First-principles data

With HSE06@PBE, we obtain for the (11-20) surface of Ge2Si (space group P3m1) (5.9 Å film, hydrogen-capped) an electron affinity of 2.92 eV.

With HSE06@PBE, we obtain for a (11-20)-oriented surface of AlBNP (space group P3m1, No. 156) (6.3 Å thick film) an electron affinity of 2.98 eV.

Calculations on the (11-20) surface of MgScAlO4 (space group R3m) (8.2 Å film) with HSE06 yield an electron affinity of 1.60 eV.

Calculations on a (100)-oriented surface of GeSc2SeTe3 (space group Imm2, No. 44) (11.6 Å thick film) with PBE yield an electron affinity of 4.19 eV.

Calculations on a sheet of Bi4Sb2Te9 with PBEsol+D3(BJ) yield an electron affinity of 4.55 eV.

Calculations on a (10-10)-oriented surface of LiSbTe2 (space group P-3m1, No. 164) (7.4 Å thick film) with HSE06 yield an electron affinity of 3.88 eV.

Calculations on the (11-20) surface of InGaBP3 (space group P3m1) (7.5 Å film) with PW91 yield an electron affinity of 4.12 eV.

Calculations on a (100)-oriented surface of Al3AsP2 (space group Pmn21, No. 31) (9.9 Å thick film) with RPBE yield an electron affinity of 4.52 eV.